Relaxed structures from a DFT study of interstitial Pd in Ga7AlAs8 (F-43m)

They can include metastable forms and reference structures, such as a clean host or a free molecule. Learned potentials proposed many of the starting structures, and made any amorphous part.

A periodic cell (Al4As32Ga28Pd, charge +2), relaxed in r2SCAN:
65
Lattice="0 11.3396 0 -11.3396 0 0 0 0 11.3396" pbc="T T T"
Ga -8.497 2.81 -0.001
Ga -2.83 2.826 0.014
Al -11.338 5.641 0.027
Ga -5.696 5.652 0.008
Ga -8.471 8.498 0.026
Ga -2.822 8.49 0.004
Ga -11.313 11.326 0.002
Al -5.667 11.303 0.031
As -7.093 1.395 1.418
As -1.421 1.404 1.431
As -9.891 4.239 1.411
As -4.282 4.234 1.395
As -7.075 7.079 1.44
As -1.412 7.08 1.405
As -9.924 9.907 1.423
As -4.246 9.894 1.433
Ga -11.185 2.737 2.801
Ga -5.683 2.832 2.823
Ga -8.497 5.663 2.841
Ga -2.842 5.656 2.774
Ga -0.014 8.502 2.83
Ga -8.471 11.301 2.838
Ga -2.824 11.326 2.84
Ga -5.624 8.464 2.86
As -1.438 4.136 4.085
As -4.309 1.38 4.236
As -7.098 4.239 4.245
As -9.939 7.087 4.242
As -7.074 9.88 4.248
As -1.414 9.923 4.249
As -9.882 1.355 4.297
As -4.225 7.042 4.285
Ga -2.811 2.703 5.625
Ga -8.467 2.818 5.676
Ga -11.243 5.642 5.674
Al -5.697 5.655 5.674
Ga -8.498 8.488 5.672
Ga -2.843 8.553 5.675
Ga -5.695 11.314 5.677
Al 0.001 11.302 5.688
Pd -2.32 5.173 6.155
As -7.084 1.399 7.104
As -1.407 1.378 7.098
As -9.903 4.224 7.101
As -4.377 4.195 7.13
As -7.097 7.081 7.089
As -9.891 9.92 7.089
As -4.281 9.931 7.097
As -1.44 7.242 7.192
Ga -0.009 2.828 8.503
Ga -8.469 5.653 8.511
Ga -5.685 8.509 8.5
Ga -8.496 11.334 8.52
Ga -2.827 11.315 8.506
Ga -5.678 2.724 8.601
Ga -2.812 5.704 8.624
Ga -11.181 8.523 8.587
As -9.932 1.41 9.919
As -7.086 4.22 9.926
As -4.307 7.094 9.946
As -7.09 9.917 9.935
As -1.418 9.892 9.92
As -4.225 1.355 9.973
As -1.409 4.231 9.951
As -9.88 7.032 9.975

A periodic cell (Al4As32Ga28Pd, charge +2), relaxed in r2SCAN with forces of up to 0.17 eV/Å left:
65
Lattice="0 11.3396 0 -11.3396 0 0 0 0 11.3396" pbc="T T T"
As -4.373 4.228 1.203
As -7.108 1.367 1.364
As -1.444 1.454 1.419
As -9.904 4.255 1.382
As -7.129 7.145 1.415
As -1.403 7.077 1.367
As -9.941 9.941 1.38
As -4.25 9.902 1.373
Ga -11.265 2.83 2.823
Ga -5.775 2.852 2.759
Ga -8.509 5.673 2.803
Ga -2.825 5.789 2.831
Ga -11.334 8.51 2.793
Ga -5.669 8.545 2.819
Ga -8.508 11.323 2.809
Ga -2.825 11.294 2.794
Pd -3.269 3.367 3.234
As -4.272 1.312 4.238
As -9.899 1.382 4.235
As -7.105 4.259 4.221
As -9.893 7.121 4.21
As -4.275 7.103 4.24
As -7.085 9.933 4.237
As -1.401 9.904 4.216
As -1.233 4.255 4.323
Ga -8.51 2.842 5.627
Al -5.666 5.651 5.639
Ga -2.836 8.534 5.633
Al -11.328 11.323 5.635
Ga -2.771 2.877 5.736
Ga -11.273 5.838 5.728
Ga -8.489 8.518 5.656
Ga -5.737 11.338 5.718
As -7.076 7.08 7.046
As -1.399 1.374 7.07
As -7.115 1.45 7.089
As -9.925 4.249 7.055
As -4.25 4.26 7.078
As -1.443 7.136 7.099
As -9.912 9.922 7.065
As -4.256 9.926 7.051
Ga -8.51 0.006 8.488
Ga -5.656 2.844 8.491
Ga -0.001 2.849 8.472
Ga -8.503 5.71 8.476
Ga -2.832 5.671 8.488
Ga -11.326 8.547 8.505
Ga -5.676 8.518 8.454
Ga -2.833 11.325 8.477
As -9.923 1.426 9.893
As -4.263 1.378 9.868
As -7.084 4.257 9.898
As -1.412 4.253 9.88
As -9.934 7.082 9.899
As -4.242 7.122 9.865
As -7.09 9.917 9.881
As -1.406 9.948 9.913
Ga -2.849 2.825 11.244
Ga -0.012 0.053 11.332
Ga -8.498 2.851 11.312
Al -11.334 5.648 11.306
Ga -5.739 5.838 11.267
Ga -8.535 8.545 11.295
Ga -2.823 8.514 11.304
Al -5.662 11.321 11.297

A periodic cell (Al4As32Ga28Pd, charge +1, atomic moments summing to 0.6 μB), relaxed in r2SCAN:
65
Lattice="0 11.3396 0 -11.3396 0 0 0 0 11.3396" pbc="T T T"
Ga -8.496 2.824 0.018
Ga -5.683 5.632 0.012
Ga -2.84 8.492 0.009
Al -5.709 11.309 0.003
Ga -0.012 11.316 0.016
As -7.095 1.397 1.425
As -1.431 1.417 1.396
As -9.937 4.239 1.409
As -4.273 4.219 1.428
As -7.112 7.062 1.404
As -1.434 7.061 1.415
As -9.923 9.902 1.412
As -4.281 9.904 1.395
Ga -0.015 2.829 2.821
Ga -8.496 5.627 2.829
Ga -2.848 5.657 2.826
Ga -11.245 8.395 2.795
Ga -5.7 8.502 2.809
Ga -8.526 11.335 2.83
Ga -2.847 11.325 2.78
Ga -5.667 2.787 2.853
As -1.388 9.866 4.096
As -9.943 1.419 4.236
As -7.09 4.218 4.248
As -1.436 4.246 4.233
As -4.323 7.05 4.224
As -7.124 9.903 4.233
As -4.247 1.371 4.272
As -9.901 7.026 4.281
Ga -2.828 8.378 5.59
Ga -8.523 2.825 5.659
Ga -2.851 2.859 5.666
Al -5.706 5.64 5.677
Ga -0.014 5.624 5.67
Ga -8.505 8.491 5.676
Al -11.305 11.335 5.651
Ga -5.736 11.327 5.664
Pd -2.337 10.741 6.249
As -7.127 1.416 7.087
As -1.39 1.547 7.12
As -9.924 4.239 7.089
As -4.28 4.25 7.087
As -1.426 7.043 7.076
As -7.114 7.056 7.089
As -9.929 9.909 7.077
As -4.444 9.862 7.136
Ga -5.697 2.834 8.49
Ga -2.841 5.641 8.496
Ga -8.533 5.664 8.511
Ga -0.023 8.499 8.479
Ga -8.506 11.31 8.498
Ga -2.833 0.048 8.615
Ga -11.246 2.847 8.585
Ga -5.731 8.386 8.592
As -4.318 1.422 9.942
As -7.111 4.243 9.92
As -1.43 4.231 9.92
As -9.96 7.077 9.915
As -7.111 9.892 9.926
As -1.425 9.904 9.941
As -9.9 1.369 9.96
As -4.244 7.034 9.954
Ga -2.844 2.828 11.331
Al -0.011 5.65 11.335
Ga -8.529 8.481 11.328

A periodic cell (Al4As32Ga28Pd, charge +1, atomic moments summing to 0.7 μB), relaxed in r2SCAN with forces of up to 0.18 eV/Å left:
65
Lattice="0 11.3396 0 -11.3396 0 0 0 0 11.3396" pbc="T T T"
Ga -8.491 2.834 0.001
Ga -2.837 2.813 0.007
Al 0 5.663 0.011
Ga -8.513 8.497 0.005
Ga -2.849 8.5 -0.001
Al -5.646 11.331 0.034
As -7.089 1.41 1.417
As -1.413 1.411 1.422
As -9.92 4.242 1.421
As -4.257 4.237 1.413
As -7.067 7.089 1.396
As -1.442 7.073 1.393
As -9.923 9.929 1.403
As -4.234 9.919 1.439
Ga -8.514 0.007 2.831
Ga -11.328 2.832 2.838
Ga -5.645 2.801 2.832
Ga -8.376 5.582 2.777
Ga -2.849 5.673 2.824
Ga -5.668 8.505 2.831
Ga -0.001 8.482 2.775
Ga -2.795 11.318 2.85
As -9.887 7.015 4.097
As -4.235 1.391 4.25
As -1.451 4.24 4.236
As -4.286 7.067 4.24
As -7.091 9.932 4.238
As -9.935 1.41 4.254
As -7.054 4.204 4.274
As -1.391 9.88 4.276
Ga -11.325 5.607 5.627
Al -11.338 0.012 5.692
Ga -5.671 0 5.665
Ga -8.518 2.818 5.668
Ga -2.846 2.826 5.673
Al -5.669 5.66 5.681
Ga -8.452 8.509 5.671
Ga -2.894 8.494 5.663
Pd -10.957 8.108 6.082
As -7.069 1.433 7.082
As -1.432 1.421 7.084
As -9.924 4.24 7.084
As -4.258 4.241 7.09
As -1.574 7.041 7.132
As -7.088 7.078 7.091
As -4.273 9.932 7.091
As -9.858 10.082 7.165
Ga -2.846 0.014 8.499
Ga -5.663 2.836 8.51
Ga 0.001 2.823 8.491
Ga -8.513 5.67 8.501
Ga -5.661 8.494 8.499
Ga -8.367 0.064 8.609
Ga -2.877 5.573 8.593
Ga -11.296 8.553 8.575
As -9.927 1.418 9.929
As -4.266 1.409 9.932
As -7.091 4.253 9.916
As -9.924 7.073 9.938
As -4.261 7.077 9.925
As -1.448 9.93 9.926
As -1.395 4.214 9.951
As -7.046 9.891 9.966
Ga -5.666 5.658 11.334
Ga -11.336 11.337 11.336

A periodic cell (Al4As32Ga28Pd), relaxed in r2SCAN with forces of up to 0.11 eV/Å left:
65
Lattice="0 11.3396 0 -11.3396 0 0 0 0 11.3396" pbc="T T T"
Ga -8.493 8.491 0.005
As -4.212 4.241 1.315
As -7.146 1.39 1.358
As -1.395 1.395 1.433
As -9.927 4.259 1.407
As -7.073 7.075 1.426
As -1.382 7.15 1.355
As -9.91 9.918 1.413
As -4.257 9.929 1.407
Ga -5.723 2.722 2.757
Ga -11.309 2.824 2.834
Ga -8.513 5.673 2.832
Ga -2.719 5.734 2.762
Ga -11.329 8.521 2.834
Ga -5.663 8.513 2.833
Ga -8.514 11.336 2.84
Ga -2.825 11.315 2.833
Pd -4.647 4.638 3.849
As -4.268 1.371 4.23
As -1.368 4.27 4.229
As -9.925 7.098 4.247
As -7.092 9.925 4.246
As -9.927 1.397 4.263
As -7.168 4.247 4.28
As -4.239 7.16 4.277
As -1.403 9.921 4.255
Ga -2.894 2.898 5.61
Al -0.028 0.018 5.676
Ga -8.513 2.794 5.695
Ga -11.316 5.67 5.675
Al -5.74 5.728 5.749
Ga -8.532 8.536 5.663
Ga -2.793 8.512 5.698
Ga -5.668 11.318 5.674
As -1.46 1.46 7.045
As -7.072 1.401 7.099
As -9.915 4.246 7.091
As -4.28 4.282 7.117
As -7.137 7.141 7.114
As -1.399 7.073 7.102
As -9.944 9.946 7.087
As -4.245 9.917 7.09
Ga -2.836 0.022 8.48
Ga -5.661 2.827 8.516
Ga -0.02 2.838 8.476
Ga -8.513 5.672 8.507
Ga -2.829 5.666 8.519
Ga -11.328 8.504 8.51
Ga -5.669 8.52 8.507
Ga -8.506 11.336 8.506
As -9.944 1.416 9.898
As -4.253 1.401 9.925
As -1.408 4.243 9.919
As -7.089 4.257 9.912
As -9.921 7.083 9.931
As -4.256 7.096 9.912
As -7.091 9.92 9.926
As -1.412 9.944 9.898
Ga -2.789 2.784 11.32
Ga -8.537 2.854 11.3
Ga -5.666 5.671 11.324
Al 0.001 5.662 11.326
Ga -2.847 8.541 11.302
Ga -11.33 11.332 11.336
Al -5.672 11.33 11.327

A periodic cell (Al4As32Ga28Pd), relaxed in r2SCAN with forces of up to 0.11 eV/Å left:
65
Lattice="0 11.3396 0 -11.3396 0 0 0 0 11.3396" pbc="T T T"
Ga -2.87 2.704 0.064
Ga -8.372 8.53 0.055
As -7.081 1.427 1.376
As -1.363 1.368 1.427
As -4.237 4.238 1.39
As -9.911 4.264 1.375
As -7.019 7.046 1.433
As -1.405 7.102 1.379
As -9.895 9.91 1.384
As -4.238 9.922 1.394
Ga -11.297 2.842 2.805
Ga -5.656 2.83 2.797
Ga -8.504 5.655 2.809
Ga -2.818 5.676 2.786
Ga -11.322 8.506 2.794
Ga -5.616 8.494 2.836
Ga -8.486 11.333 2.789
Ga -2.817 11.317 2.827
As -9.907 1.384 4.211
As -4.242 1.409 4.222
As -7.059 4.248 4.207
As -1.411 4.247 4.194
As -9.906 7.096 4.21
As -4.219 7.062 4.249
As -7.064 9.92 4.214
As -1.395 9.903 4.235
Ga -8.375 2.709 5.572
Ga -2.822 2.839 5.623
Ga -11.304 5.642 5.598
Al -5.662 5.66 5.643
Ga -8.485 8.505 5.627
Al -11.327 11.335 5.64
Ga -5.621 11.3 5.641
Ga -2.772 8.457 5.662
As -9.822 4.179 6.876
As -1.413 1.42 7.04
As -4.239 4.249 7.044
As -7.067 7.101 7.043
As -9.899 9.927 7.039
As -7.023 1.365 7.086
As -1.352 7.039 7.102
As -4.205 9.888 7.056
Ga -2.821 0.006 8.466
Ga -11.33 2.809 8.454
Ga -5.636 2.84 8.481
Ga -2.844 5.642 8.505
Ga -8.456 5.673 8.45
Ga -11.29 8.535 8.497
Ga -5.651 8.505 8.471
Ga -8.499 11.325 8.479
Pd -10.932 5.262 8.861
As -9.909 1.415 9.881
As -4.26 1.383 9.896
As -7.07 4.253 9.88
As -4.244 7.098 9.897
As -7.057 9.928 9.886
As -1.412 9.933 9.885
As -1.552 4.179 9.988
As -9.843 7.213 9.962
Ga -8.499 2.847 11.295
Ga -5.641 5.649 11.295
Al -0.01 5.672 11.314
Ga -2.821 8.515 11.309
Ga -11.306 11.323 11.293
Al -5.667 11.331 11.323

A periodic cell (Al4As32Ga28Pd, charge +2), relaxed in r2SCAN with forces of up to 0.11 eV/Å left:
65
Lattice="0 11.3396 0 -11.3396 0 0 0 0 11.3396" pbc="T T T"
Ga -8.537 2.795 0.012
Al -11.336 5.663 0.018
Ga -2.846 8.486 0.007
Al -5.67 11.338 0.018
As -7.121 1.378 1.414
As -1.41 1.393 1.419
As -4.277 4.088 1.361
As -9.958 4.207 1.413
As -7.256 7.054 1.352
As -1.411 7.088 1.416
As -9.942 9.929 1.424
As -4.245 9.921 1.416
Pd -5.215 6.125 2.383
Ga -2.84 0.006 2.834
Ga -11.337 2.801 2.842
Ga -5.701 2.761 2.842
Ga -8.576 5.629 2.839
Ga -11.33 8.495 2.834
Ga -8.525 11.338 2.844
Ga -2.746 5.735 2.919
Ga -5.6 8.583 2.912
As -7.073 4.261 4.225
As -1.375 9.96 4.227
As -9.914 1.416 4.269
As -4.266 1.382 4.264
As -1.436 4.196 4.257
As -9.951 7.066 4.261
As -7.131 9.89 4.256
As -4.193 7.125 4.447
Al -11.319 0.014 5.69
Ga -8.491 2.846 5.668
Ga -2.859 2.812 5.687
Al -5.679 5.649 5.716
Ga -0.013 5.657 5.673
Ga -8.519 8.468 5.686
Ga -5.679 11.321 5.674
Ga -2.701 8.643 5.754
As -7.096 1.405 7.077
As -1.427 1.407 7.092
As -9.928 4.241 7.081
As -4.261 4.226 7.103
As -7.103 7.068 7.101
As -1.409 7.069 7.103
As -9.924 9.905 7.088
As -4.267 9.929 7.108
Ga -8.51 0.001 8.492
Ga -2.827 0.011 8.527
Ga -11.334 2.827 8.494
Ga -5.659 2.809 8.509
Ga -8.519 5.676 8.512
Ga -2.852 5.664 8.498
Ga -11.323 8.509 8.523
Ga -5.672 8.482 8.499
As -9.946 1.388 9.912
As -4.259 1.413 9.942
As -7.145 4.183 9.898
As -1.387 4.278 9.888
As -9.92 7.075 9.943
As -4.26 7.075 9.912
As -7.057 9.949 9.887
As -1.433 9.898 9.922
Ga -5.708 5.642 11.244
Ga -2.723 2.814 11.28
Ga -8.526 8.622 11.28
Ga -0.014 11.323 11.338

A periodic cell (Al4As32Ga28Pd), relaxed in r2SCAN with forces of up to 0.12 eV/Å left:
65
Lattice="0 11.3396 0 -11.3396 0 0 0 0 11.3396" pbc="T T T"
Al -0.014 5.663 0.003
Ga -8.459 8.458 0.028
Ga -11.305 11.301 0.002
Al -5.677 11.338 0.002
As -4.141 4.198 1.253
As -7.101 1.428 1.397
As -1.368 1.365 1.447
As -9.932 4.251 1.403
As -1.407 7.117 1.398
As -9.886 9.896 1.419
As -4.251 9.934 1.403
As -7.037 7.04 1.464
Ga -8.503 0.013 2.828
Ga -11.324 2.841 2.844
Ga -5.676 2.809 2.809
Ga -2.785 5.693 2.809
Ga -11.337 8.515 2.832
Ga -2.847 11.33 2.842
Ga -8.539 5.651 2.858
Ga -5.642 8.538 2.861
Pd -5.225 5.239 3.252
As -4.259 1.416 4.244
As -1.413 4.256 4.243
As -7.099 9.939 4.25
As -1.405 9.933 4.248
As -9.941 1.39 4.257
As -7.234 4.192 4.331
As -9.938 7.102 4.257
As -4.192 7.228 4.326
Al -0.015 -0.001 5.682
Ga -2.85 2.853 5.654
Ga -11.325 5.653 5.663
Al -5.701 5.679 5.68
Ga -8.512 8.519 5.667
Ga -5.655 11.329 5.659
Ga -8.552 2.72 5.756
Ga -2.719 8.54 5.763
As -7.055 1.377 7.126
As -1.428 1.434 7.074
As -9.917 4.243 7.094
As -4.261 4.268 7.078
As -1.368 7.05 7.136
As -7.097 7.109 7.082
As -9.928 9.927 7.093
As -4.243 9.918 7.09
Ga -2.828 0.002 8.492
Ga -5.646 2.845 8.505
Ga -0.004 2.836 8.495
Ga -8.5 5.679 8.494
Ga -2.851 5.659 8.512
Ga -11.3 8.495 8.539
Ga -5.672 8.511 8.498
Ga -8.505 11.319 8.526
As -9.931 1.413 9.918
As -4.257 1.389 9.915
As -1.41 4.249 9.91
As -7.092 4.25 9.902
As -4.257 7.099 9.911
As -7.084 9.906 9.938
As -1.411 9.922 9.914
As -9.903 7.063 9.953
Ga -2.726 2.71 11.276
Ga -8.514 2.844 11.321
Ga -5.643 5.64 11.308
Ga -2.84 8.516 11.326

A periodic cell (Al4As32Ga28Pd, charge +1, atomic moments summing to 0.6 μB), relaxed in r2SCAN:
65
Lattice="0 11.3396 0 -11.3396 0 0 0 0 11.3396" pbc="T T T"
Ga -8.478 8.483 0.006
As -4.225 4.198 1.259
As -7.15 1.385 1.368
As -1.379 1.382 1.443
As -9.934 4.256 1.406
As -7.067 7.067 1.434
As -1.405 7.14 1.368
As -9.907 9.905 1.409
As -4.257 9.933 1.41
Ga -5.675 2.695 2.744
Ga -11.303 2.828 2.84
Ga -8.53 5.678 2.831
Ga -2.706 5.726 2.808
Ga -11.333 8.519 2.833
Ga -5.672 8.535 2.834
Ga -8.526 11.334 2.841
Ga -2.827 11.315 2.837
Pd -4.918 4.908 3.56
As -4.256 1.376 4.24
As -1.382 4.258 4.244
As -9.934 7.103 4.248
As -7.104 9.936 4.248
As -9.925 1.404 4.269
As -7.205 4.229 4.277
As -4.262 7.215 4.323
As -1.399 9.927 4.255
Ga -2.879 2.881 5.628
Al -0.019 0.016 5.682
Ga -8.511 2.767 5.732
Ga -11.304 5.663 5.672
Ga -8.526 8.535 5.662
Ga -2.732 8.518 5.731
Ga -5.664 11.318 5.669
Al -5.692 5.727 5.776
As -7.06 1.387 7.114
As -1.455 1.448 7.056
As -9.915 4.24 7.092
As -4.262 4.265 7.118
As -7.147 7.123 7.107
As -1.379 7.053 7.119
As -9.94 9.941 7.091
As -4.247 9.911 7.085
Ga -2.822 0.011 8.492
Ga -5.657 2.832 8.521
Ga -0.009 2.829 8.48
Ga -8.523 5.672 8.512
Ga -2.832 5.663 8.523
Ga -11.313 8.505 8.52
Ga -5.666 8.511 8.498
Ga -8.503 11.33 8.513
As -9.937 1.415 9.905
As -4.25 1.406 9.929
As -1.394 4.249 9.907
As -7.1 4.252 9.904
As -9.921 7.082 9.941
As -4.258 7.097 9.907
As -7.088 9.914 9.922
As -1.412 9.931 9.909
Ga -2.724 2.765 11.303
Ga -8.527 2.855 11.31
Ga -5.673 5.672 11.303
Al -0.004 5.667 11.334
Ga -2.854 8.536 11.31
Ga -11.315 11.322 11.337
Al -5.665 11.331 11.33

A periodic cell (Al4As32Ga28Pd, charge +1, atomic moments summing to 0.7 μB), relaxed in r2SCAN:
65
Lattice="0 11.3396 0 -11.3396 0 0 0 0 11.3396" pbc="T T T"
Ga -8.533 2.799 0.007
Al 0.001 5.663 0.016
Ga -2.849 8.482 0.011
Al -5.669 11.334 0.015
As -7.115 1.381 1.416
As -1.408 1.395 1.419
As -4.245 4.091 1.36
As -9.952 4.215 1.415
As -7.247 7.089 1.355
As -1.417 7.077 1.423
As -9.94 9.929 1.422
As -4.255 9.915 1.422
Pd -5.226 6.111 2.413
Ga -2.843 0.001 2.829
Ga -5.685 2.768 2.832
Ga 0.001 2.805 2.841
Ga -8.567 5.649 2.83
Ga -11.334 8.491 2.83
Ga -8.525 11.335 2.843
Ga -2.769 5.695 2.906
Ga -5.638 8.562 2.902
As -7.067 4.268 4.22
As -1.374 9.961 4.227
As -9.913 1.419 4.269
As -4.262 1.383 4.266
As -1.427 4.202 4.267
As -9.95 7.072 4.265
As -7.128 9.903 4.267
As -4.187 7.135 4.45
Al -11.321 0.012 5.686
Ga -8.487 2.847 5.661
Ga -2.854 2.808 5.687
Al -5.672 5.657 5.709
Ga -0.015 5.656 5.675
Ga -8.522 8.475 5.687
Ga -2.712 8.628 5.739
Ga -5.678 11.319 5.675
As -7.09 1.411 7.077
As -1.424 1.403 7.095
As -9.922 4.245 7.078
As -4.261 4.226 7.103
As -7.103 7.068 7.102
As -1.407 7.078 7.103
As -9.929 9.908 7.092
As -4.258 9.93 7.107
Ga -8.51 0.003 8.488
Ga -2.834 0.003 8.525
Ga -11.331 2.826 8.489
Ga -5.665 2.81 8.512
Ga -8.521 5.67 8.514
Ga -2.851 5.667 8.495
Ga -11.332 8.501 8.523
Ga -5.669 8.482 8.496
As -9.942 1.392 9.915
As -4.255 1.409 9.94
As -7.132 4.198 9.907
As -1.387 4.275 9.887
As -9.925 7.079 9.94
As -4.263 7.071 9.918
As -7.06 9.949 9.887
As -1.434 9.899 9.929
Ga -2.729 2.802 11.271
Ga -5.708 5.637 11.269
Ga -8.536 8.611 11.27
Ga -0.014 11.321 11.337

A periodic cell (Al8As64Ga56Pd, charge +2), relaxed in r2SCAN with forces of up to 0.16 eV/Å left:
129
Lattice="-11.3396 0 11.3396 0 11.3396 11.3396 -11.3396 11.3396 0" pbc="T T T"
Ga -2.816 2.825 0.009
Ga -8.484 8.485 0.005
Ga -11.326 11.329 0.003
As -1.398 1.409 1.425
As -4.233 4.248 1.423
As -7.064 7.081 1.425
As -9.899 9.919 1.415
Ga -5.655 2.831 2.84
Ga -8.477 5.658 2.845
Ga -14.162 11.335 2.844
Ga -8.483 11.32 2.839
Ga -11.307 8.507 2.855
As -9.923 12.73 4.239
As -4.236 1.419 4.258
As -1.401 4.247 4.255
As -7.062 4.251 4.264
As -9.897 7.082 4.257
As -4.231 7.082 4.256
As -12.732 9.931 4.259
As -7.068 9.914 4.254
Ga -8.476 2.825 5.674
Ga -11.302 5.658 5.677
Al -5.653 5.673 5.671
Ga -8.492 8.498 5.679
Ga -2.811 8.485 5.672
Ga -16.989 11.337 5.672
Al -11.327 11.333 5.682
Ga -5.646 11.307 5.672
Ga -8.529 14.034 5.744
Ga -14.157 14.168 5.677
Ga -14.072 8.528 5.758
As -7.069 1.409 7.099
As -9.9 4.241 7.093
As -4.239 4.253 7.081
As -12.707 7.063 7.128
As -7.074 7.088 7.086
As -1.393 7.073 7.093
As -15.578 9.925 7.1
As -9.905 9.927 7.092
As -4.225 9.913 7.087
As -7.038 12.721 7.127
As -12.737 12.76 7.092
As -9.896 15.593 7.09
Ga -11.332 2.827 8.507
Ga -14.159 5.653 8.53
Ga -8.493 5.667 8.499
Ga -16.989 8.507 8.529
Ga -11.297 8.498 8.528
Ga -5.663 8.506 8.495
Ga -19.831 11.324 8.51
Ga -14.145 11.322 8.499
Ga -8.483 11.303 8.53
Ga -11.312 14.148 8.51
Ga -16.989 14.174 8.497
Ga -14.161 16.992 8.498
As -9.912 1.411 9.922
As -12.738 4.246 9.934
As -7.081 4.249 9.909
As -15.574 7.089 9.933
As -9.891 7.082 9.938
As -4.231 7.102 9.897
As -18.416 9.925 9.94
As -12.734 9.92 9.927
As -7.06 9.911 9.943
As -1.399 9.922 9.919
As -15.585 12.728 9.9
As -9.893 12.755 9.929
As -4.226 12.754 9.927
As -12.731 15.595 9.923
As -7.066 15.593 9.931
As -9.903 18.423 9.919
Ga -8.509 2.845 11.33
Ga -16.987 5.663 11.349
Al -11.334 5.675 11.337
Ga -5.641 5.66 11.29
Ga -14.157 8.5 11.346
Ga -2.837 8.512 11.331
Al -16.995 11.332 11.346
Ga -11.291 11.303 11.338
Al -5.661 11.357 11.336
Ga -14.062 14.025 11.27
Ga -8.489 14.177 11.349
Al -11.316 17.002 11.345
Ga -8.463 8.475 11.357
As -15.492 15.549 12.592
As -9.929 4.257 12.747
As -4.236 9.952 12.741
As -18.429 12.772 12.747
As -12.722 18.473 12.743
As -12.745 7.089 12.76
As -7.04 7.059 12.791
As -15.58 9.924 12.757
As -9.887 9.906 12.765
As -12.696 12.718 12.785
As -7.073 12.765 12.759
As -9.904 15.601 12.763
Ga -14.052 16.961 14.103
Ga -14.157 5.664 14.177
Ga -8.543 5.66 14.188
Ga -16.984 8.492 14.178
Ga -11.339 8.51 14.172
Ga -5.657 8.559 14.172
Ga -14.153 11.303 14.181
Ga -8.492 11.349 14.172
Ga -16.981 14.093 14.163
Ga -22.667 14.172 14.174
Ga -11.29 14.166 14.185
Pd -16.484 16.551 14.655
As -9.933 7.108 15.596
As -12.739 9.92 15.608
As -7.091 9.946 15.603
As -15.564 12.744 15.601
As -9.899 12.751 15.606
As -12.712 15.584 15.6
As -15.546 18.581 15.634
As -18.559 15.588 15.681
Ga -8.507 8.511 17.008
Al -11.332 11.345 17.015
Ga -14.168 14.186 17.012
Ga -22.663 16.995 17.005
Al -17.035 16.995 17.078
As -9.92 9.929 18.431
As -12.751 12.765 18.424
As -15.577 15.599 18.447
As -18.422 18.47 18.443
Ga -14.157 11.337 19.842
Ga -19.815 16.996 19.848
Ga -22.662 19.832 19.844
Ga -16.977 14.174 19.868

A periodic cell (Al8As64Ga56Pd, charge +1, atomic moments summing to 0.7 μB), relaxed in r2SCAN with forces of up to 0.11 eV/Å left:
129
Lattice="-11.3396 0 11.3396 0 11.3396 11.3396 -11.3396 11.3396 0" pbc="T T T"
Ga -2.824 2.83 0.006
Ga -11.332 11.335 0.001
As -1.405 1.411 1.423
As -4.242 4.25 1.421
As -7.074 7.082 1.421
As -9.908 9.918 1.411
Ga -5.661 2.833 2.838
Ga -8.487 5.661 2.839
Ga -11.318 8.508 2.845
Ga -14.168 11.338 2.841
Ga -8.496 11.325 2.837
As -9.928 12.734 4.244
As -4.241 1.417 4.257
As -1.408 4.249 4.255
As -7.069 4.252 4.259
As -9.905 7.084 4.252
As -4.24 7.082 4.253
As -12.732 9.933 4.255
As -7.077 9.915 4.251
Ga -8.481 2.828 5.673
Ga -11.31 5.662 5.671
Al -5.66 5.674 5.67
Ga -8.498 8.502 5.676
Ga -2.82 8.49 5.672
Ga -16.994 11.338 5.671
Al -11.331 11.338 5.681
Ga -5.655 11.315 5.669
Ga -8.537 14.051 5.748
Ga -14.162 14.171 5.675
Ga -14.071 8.54 5.757
As -7.071 1.408 7.096
As -9.908 4.241 7.088
As -4.245 4.253 7.08
As -12.712 7.062 7.125
As -7.079 7.088 7.084
As -1.401 7.075 7.093
As -15.579 9.924 7.099
As -9.912 9.925 7.091
As -4.234 9.914 7.085
As -7.05 12.721 7.125
As -12.743 12.758 7.091
As -9.908 15.59 7.093
Ga -14.17 5.658 8.524
Ga -8.5 5.668 8.495
Ga -16.999 8.508 8.518
Ga -11.303 8.499 8.527
Ga -5.664 8.507 8.496
Ga -19.836 11.33 8.507
Ga -14.152 11.328 8.501
Ga -8.489 11.306 8.53
Ga -16.993 14.175 8.499
Ga -11.319 14.156 8.507
Ga -14.167 16.996 8.5
As -9.92 1.412 9.917
As -12.746 4.248 9.93
As -7.09 4.246 9.904
As -15.584 7.089 9.928
As -9.896 7.079 9.938
As -4.239 7.097 9.901
As -18.419 9.924 9.932
As -12.739 9.918 9.927
As -7.065 9.908 9.943
As -1.407 9.925 9.916
As -15.585 12.73 9.903
As -9.902 12.75 9.928
As -4.237 12.756 9.925
As -12.731 15.592 9.916
As -7.078 15.594 9.929
As -9.913 18.424 9.922
Ga -8.516 2.845 11.328
Ga -16.997 5.667 11.345
Al -11.341 5.677 11.336
Ga -5.649 5.657 11.294
Ga -19.83 8.494 11.339
Ga -14.164 8.503 11.343
Ga -2.842 8.518 11.328
Al -17.001 11.336 11.341
Ga -11.299 11.307 11.342
Al -5.666 11.357 11.337
Ga -14.065 14.043 11.273
Ga -8.496 14.176 11.346
Al -11.326 17.006 11.341
Ga -8.467 8.476 11.36
As -15.507 15.534 12.587
As -9.935 4.256 12.744
As -4.245 9.948 12.742
As -18.441 12.759 12.74
As -12.734 18.465 12.737
As -12.752 7.089 12.759
As -7.043 7.055 12.792
As -15.588 9.923 12.753
As -9.893 9.902 12.766
As -12.705 12.716 12.782
As -7.08 12.764 12.758
As -9.913 15.599 12.757
Ga -14.071 16.982 14.116
Ga -14.164 5.667 14.175
Ga -8.544 5.659 14.188
Ga -16.994 8.497 14.175
Ga -11.344 8.51 14.175
Ga -5.657 8.556 14.182
Ga -14.164 11.311 14.18
Ga -8.5 11.351 14.174
Ga -17.006 14.102 14.159
Ga -22.673 14.176 14.174
Ga -11.304 14.172 14.183
Pd -16.49 16.544 14.649
As -9.935 7.103 15.596
As -12.747 9.92 15.605
As -7.097 9.943 15.601
As -15.58 12.742 15.594
As -9.908 12.754 15.603
As -12.724 15.586 15.595
As -15.545 18.581 15.647
As -18.563 15.574 15.673
Ga -8.515 8.517 17.009
Al -11.34 11.35 17.012
Ga -14.184 14.192 17.003
Ga -22.67 17.001 17.007
Al -17.039 17.012 17.064
As -9.928 9.933 18.428
As -12.762 12.768 18.417
As -15.592 15.602 18.439
As -18.435 18.461 18.439
Ga -14.166 11.344 19.839
Ga -11.341 14.17 19.842
Ga -19.83 17.005 19.849
Ga -22.669 19.839 19.844
Ga -16.989 14.18 19.863
